Computed values

We ran r2SCAN on HSE06 geometries on a Mg–Mg defect pair (MgGa–MgGa) in wurtzite gallium mononitride (charge state -1, total spin 1/2, point group approx. Cs) and found that its total spin population on the Ga atoms is -0.03 electrons, its total spin population on the Mg atoms is 0.02 electrons and its total spin population on the N atoms is 1.00 electrons.